We ran revTPSS on the (11-20) surface of Cd2MgSeTe2 (P3m1) (film thickness 8.9 Å) and found that its E_vac − E_CBM is 3.63 eV.